DFT results

GGA-PBEsol gives polar orthorhombic (Pca21) Hf0.5Zr0.5O2 with Ce on 12.5% of the cation sites (clamped to the polar phase's (111) plane at -2% biaxial strain, in its own lowest orientation, one quasi-random Hf14Zr14Ce4O64 cell) (remark: not checked against measurements) a shortest pseudocubic lattice parameter of 5.068 Å, a median of the three pseudocubic lattice parameters of 5.092 Å and a longest pseudocubic lattice parameter of 5.225 Å.

RPBE//rev-vdW-DF2 gives surface Co(CO)4 splitting into Co(CO)3 and CO, all adsorbed, on Co/Si-terminated CoSi(100) precovered with 6.8 Cl per nm² (lateral cell area: 1.17 nm²) (remark: the surface itself rearranges; the layer rearranges into a higher form than its reference, and a lower one may exist) a transition-state energy relative to the gas-phase reactant of 0.87 eV.

r²SCAN+rVV10 predicts that the reaction Si-O + HCl → Si-Cl + H-O of one molecule with one Si-O bond in densified form of amorphous SiO2 (in the product state after cleavage of one typical Si–O bond (length 1.62 Å, Si–O–Si angle 137°, Si center bound to 4 O, departing O to 2 Si)) (remark: the glass is a bond-switching model) has a Bader charge on the attacked Si atom of 3.20 e, a Bader charge on the leaving O atom of -1.46 e, a Bader charge of the chlorine from the molecule of -0.74 e and a Bader charge of the transferred hydrogen of 0.65 e.

HISS gives a Si dangling bond (backed by three Si, a centre of the Pb family) near the interface of SiO2/Si(001) interface (model 2) (1.1 Å into the Si from interface 1, total charge 0, reaction: Si• + H2 → Si-H + H) (remark: one path at one site in one model; the same calculation in HSE06 missed its lab check) an energy of the separated products relative to the separated reactants of 1.11 eV.

r²SCAN on HSE06 geometries gives Zr on Al's site next to Zr on Al's site in α-Al2O3 (R-3c) (charge -1, spin 1/2, about Ci symmetry, nucleus: Al with 6 O at 1.85 to 2.00 Å, 2.91 Å from the atom with the most spin, mean of 2 alike) a ²⁷Al quadrupolar coupling constant of 2.55 MHz and a net spin within the atom's Voronoi cell of 0.003 electrons.

rev-vdW-DF2 on r²SCAN+rVV10 geometries gives one triplet O2 molecule in a-HfO2 (most stable site in a single supercell, center 2.2 Å from the nearest unperturbed host atom, shortest guest–host distance d(O–O) = 2.45 Å) (remark: not checked against measurements; a learned potential made the glass; the search can miss sites where the gas takes an electron or reacts) an E(host + dissolved gas) − E(host) − E(free gas) of 1.01 eV.

HSE predicts that V_O + H near the interface of a-Hf0.5Zr0.5O2 on a-SiO2 (0.3 Å from interface 1 on the amorphous Hf0.5Zr0.5O2 side) (remark: one site in one model; the passivant doesn't stay bonded at the defect; includes a wider rearrangement of the stack; this method missed its lab check) has a Fermi level above the amorphous Hf0.5Zr0.5O2 VBM at which charge states +3 and +1 have equal formation energy of 2.58 eV.

DD-r²SCAN gives the Ta-Al pair (Ta_Hf–Al_Hf) in ordered Hf0.5Zr0.5O2 (No. 7) (ordered alloy, lowest-energy configuration for each charge state) (remark: not checked against measurements) a relaxation volume in charge state -1 with the Fermi level at the valence band maximum of -3.5 Å³ and a V_rel (q = -1, E_F = CBM) of -5.6 Å³.

LDA gives a bilayer of α-In2Se3-type Al2Te3 (fourfold side down) on α-In2Se3-type Al2Te3 (fourfold side up) in AcBbA BcCaB stacking (sites lettered from the bottom, anions in capitals) (remark: not checked against measurements) a vdW gap d_vdW (atomic plane to atomic plane) of 3.367 Å, an electrostatic potential of the top vacuum region relative to the bottom one of -16.9 mV, an ω_shear (rigid layers) of 12.3 cm⁻¹, a rigid-layer compressional mode frequency of 21.2 cm⁻¹ and an avg. ESP at upper-layer atoms minus avg. ESP at lower-layer atoms of -23.5 mV.

r²SCAN predicts that an In atom (bonded to 6 O; 3.76 Å from the defect) at interstitial H (charge -1; as H on metal; nearest metals In at 1.9 Å, In at 2.0 Å, In at 2.9 Å, In at 3.3 Å and In at 3.4 Å) in amorphous In2O3 (remark: not checked against measurements; a learned potential made the glass; the structure isn't a minimum in HSE06; usually not the lowest form at this charge; without the cell's charged background, about 0.2 eV higher per unit of positive charge; with the core hole its sign may differ) has an initial-state ΔBE(In 1s) vs. the In mean in the defect-free film of -0.06 eV and an In 1s binding energy shift in the initial-state approximation, relative to the same atom without the defect of -0.03 eV.

r²SCAN+rVV10 predicts that zinc blende GaN with Mg on 18.8% of the cation sites and compensating vacancies on 6.25% of the N sites (stress-free, one quasi-random Ga39Mg9N45 cell) (remark: not checked against measurements) has a unit-cell parameter a of 4.556 Å.

collision theory for hard spheres 5 Å across gives the gas-phase oxidative addition Ru(CO)3 + HBr → RuHBr(CO)3 (remark: not checked against measurements; no saddle was found, and the real rate may be far lower; may be far slower at low pressure) a base-10 logarithm of an upper limit to the limiting high-pressure rate constant k_∞ in cm³ molecule⁻¹ s⁻¹ at 100 °C of -9.5, a base-10 logarithm of an upper limit to the limiting high-pressure rate constant k_∞ in cm³ molecule⁻¹ s⁻¹ at 200 °C of -9.5, a base-10 logarithm of an upper limit to the limiting high-pressure rate constant k_∞ in cm³ molecule⁻¹ s⁻¹ at 300 °C of -9.4 and a base-10 logarithm of an upper limit to the limiting high-pressure rate constant k_∞ in cm³ molecule⁻¹ s⁻¹ at 400 °C of -9.4.

r²SCAN+rVV10 gives a single sulfur atom on the (100) face of molybdenum (remark: not checked against measurements; the slab's magnetism may be an artefact) an adatom binding energy relative to the free atom (negative = bound) of -6.965 eV.

r²SCAN+rVV10 with PBEsol's Born charges and ε∞ gives perovskite BaZrO3 with 2 substitutional N_O and 1 V_O in 8 formula units (minimum-energy configuration among those sampled, fully optimized, Pm symmetry, a ≤ b ≤ c in pseudocubic notation, monodomain, clamped-cell response at 0 K) (remark: this method missed its lab check; functionals disagree on whether it's polar) a mean static relative permittivity of 39.8, a static ε_r (E ∥ a) of 39.6, a static κ along the b axis of 39.9 and a static dielectric constant along c of 39.8.

harmonic transition-state theory on optB88-vdW//rev-vdW-DF2 predicts that the reaction Rh(EtCp)* → Rh* + (EtCp)* on Rh(100) (remark: the same calculation in rev-vdW-DF2 missed its lab check on barriers; DFT didn't follow the whole path) has a log10 k_f(200 °C) in s⁻¹ of 1.8, a log10 k_f(300 °C) in s⁻¹ of 3.6, a log10 k_f(400 °C) in s⁻¹ of 4.9 and a lg(k_rev/s⁻¹) at 300 °C, site-normalised, unit coverages of 1.3.

rev-vdW-DF2 gives an AbC AbC-stacked parallel MgCl2-on-PtSe2 heterobilayer (stacking listed bottom to top, anions in uppercase, layers strained to a common in-plane lattice constant) (remark: not checked against measurements) an electrostatic potential of the top vacuum region relative to the bottom one of 227.6 mV, an ω_shear (rigid layers) of 17.4 cm⁻¹ and a rigid-layer compressional mode frequency of 32.6 cm⁻¹.

HSE gives a Si substitutional on Al (Si_Al) in ordered In0.25Al0.75As (No. 215) (chemically ordered alloy) (remark: a further charge may be stable; this method missed its lab check) a highest stable charge q of 1 e and a lowest value of q among the stable charge states of -1 e.

r²SCAN predicts that a Zn atom (bonded to 4 O; 2.50 Å from the defect) at interstitial H (charge +1; as a hydroxyl; nearest metals Zn at 2.3 Å, Zn at 2.4 Å, Zn at 2.5 Å, Zn at 2.6 Å and In at 2.8 Å) in non-crystalline In–Ga–Zn oxide with [In]:[Ga]:[Zn] = 1:3:6 (remark: such values missed their lab check; a learned potential made the glass; includes a lasting rearrangement of the glass) has a ⁶⁷Zn quadrupolar coupling constant C_Q of -21.2 MHz and an electric-field-gradient (EFG) asymmetry η of 0.41.

LAK on r²SCAN geometries predicts that an In atom (bonded to 7 O; to 6 O without the defect; 3.09 Å from the defect) at interstitial H (charge -1; as a hydroxyl; nearest metals Zn at 2.6 Å, In at 2.9 Å, In at 2.9 Å, Ga at 3.0 Å and In at 3.1 Å) in non-crystalline In–Ga–Zn oxide with [In]:[Ga]:[Zn] = 3:1:1 (remark: such values missed their lab check, which had only other elements; a learned potential made the glass; it may ionize in a larger cell; metals trap two of the electrons, and in HSE06 such forms are almost never as stable as charge +1) has a C_Q (e²qQ/h) of ¹¹⁵In of -211 MHz.

r²SCAN gives an O atom (bonded to 3 Ga at 1.84 to 2.04 Å) in amorphous indium gallium oxide with an atomic In:Ga ratio of 1:2 (defect-free, melt-quenched sample 8) (remark: such values missed their lab check; a learned potential made the glass) a ¹⁷O C_Q of 4.13 MHz and an electric-field-gradient (EFG) asymmetry η of 0.69.

rev-vdW-DF2 predicts that cesium ad-atom on a free-standing single sheet of hexagonal BN (remark: the electrons may not be bound; such values missed their lab check) has a (+1/0) CTL above the VBM of 2.61 eV and an absolute (+1/0) transition level (vacuum level = 0) of -3.36 eV.

r²SCAN gives a Ga atom (bonded to 4 O; 3.79 Å from the defect) at an O vacancy with one H 2.4 Å away (charge -1; as H on metal; the missing O was bonded to 3 Ga; the metals nearest to the vacant site are Ga at 1.4 Å, Zn at 2.0 Å, Ga at 2.3 Å, Zn at 3.0 Å and Ga at 3.2 Å) in non-crystalline In–Ga–Zn oxide with [In]:[Ga]:[Zn] = 1:2:1 (remark: not checked against measurements; a learned potential made the glass; metals trap two of the electrons, and in HSE06 such forms are almost never as stable as charge +1; without the cell's charged background, about 0.2 eV higher per unit of positive charge; with the core hole its sign may differ) an initial-state ΔBE(Ga 1s) vs. the Ga mean in the defect-free film of -0.04 eV and a Ga 1s binding energy shift in the initial-state approximation, relative to the same atom without the defect of 0.11 eV.

LAK on r²SCAN geometries gives an O atom (bonded to 3 In; 3.35 Å from the defect) at interstitial H (charge +1; as a hydroxyl; nearest metals Zn at 2.4 Å, In at 2.6 Å, In at 2.7 Å, In at 3.0 Å and In at 3.1 Å) in amorphous indium zinc oxide with an atomic In:Zn ratio of 5:1 (remark: such values missed their lab check; a learned potential made the glass) a ¹⁷O C_Q of 5.51 MHz.

harmonic transition-state theory on r²SCAN+rVV10//rev-vdW-DF2 predicts that the dissociation step *IrCl(CO)3 → *IrCl(CO)2 + *CO on Zn/Ir(111) with 15.5 Zn atoms per nm² already on the surface (lateral cell area: 1.03 nm²) (remark: the same calculation in rev-vdW-DF2 missed its lab check on clean surfaces' barriers; the barrier may be too high, as the path starts above the reactants' lowest state; the path may rise further; only an estimate, as no saddle converged; may be too fast, as any rise to the separated fragments isn't counted; further bonds break past the saddle) has a log10 γ at 300 °C, γ = reaction probability per gas-surface collision of -3.2.